DFT (PBE) gives Zn3SO2 [Cmc2_1] (+1% biaxial strain in the (001) plane) an electron effective mass m* of 0.15 m0. DFT (PBE) predicts that Co4NiSi10 [C2/m] (-1.6% uniaxial strain along [001]) has a unit-cell parameter a of 12.62 Å, a b of 3.819 Å, a unit-cell parameter c of 9.261 Å, a ρ of 4.962 g/cm^3, a ⟨dNN⟩ of 2.308 Å and a d_min(Si–first shell) of 2.292 Å. DFT (PBEsol) gives HfWTi2Si4 [Pm] a DOS within ~0.2 eV of EF of 0.558 states/eV per atom. DFT (PBEsol) gives M'-type dysprosium tantalate (-3% uniaxial strain along [010]) (remark: not the ground state) a magnetic moment per atom of 0.8 μB per atom. PET-MAD-S 1.6 (machine-learned potential) predicts that AuScZn2 [Fm-3m] has a ΔEf of -0.5 eV atom⁻¹. PET-OMat-S (machine-learned potential) predicts that FeO (ferrous oxide) [Fm-3m] has a c11 of 121.2 GPa, a c12 of 149.2 GPa and a c44 of 49.54 GPa. Experiment gives it a C11 of 217 GPa (wüstite, single crystal), a C12 of 121 GPa (cubic, 298 K, Fe1-xO) and a C44 of 45.9 GPa (cubic, single crystal, nonstoichiometric wüstite, zero-pressure value of linear fit below 4.7 GPa, GHz ultrasonic interferometry). Tersoff (force field) predicts that wurtzite GaAs [P63mc] (+1.5% biaxial strain in the (0001) plane) has a lowest zone-centre optic mode frequency (negative when imaginary) of 99.50 cm-1. DFT (PBEsol) predicts that PbSn2C3 [P3m1] (remark: without LO-TO splitting) has a highest Γ-point phonon frequency of 631 cm-1. PET-MAD-S 1.6+D3(BJ) (machine-learned potential) gives Mg4SiGe [P4/mmm] (-1.5% uniaxial strain along [100]) a lowest zone-centre optic mode frequency (negative when imaginary) of 152.3 cm-1. DFT (PBE) gives EuPdPtAs2 [P4/nmm] a maximum spin magnetic moment on a single atom of 6.496 Bohr magnetons. PET-OMat-S (machine-learned potential) gives NbW2Mo [Pmmm] (-1% biaxial strain in the (001) plane) a strain energy per atom of 4.181 meV per atom and a mean in-plane normal stress in the tension-positive convention of -4.127 GPa. DFT (PBEsol) predicts that NaFeSn2O6 [C2/c] (-0.8% biaxial strain in the (001) plane) (remark: not the ground state) has a maximum spin magnetic moment on a single atom of 3.977 Bohr magnetons, a strain energy per atom of 0.624 meV per atom and a mean in-plane normal stress in the tension-positive convention of -0.748 GPa.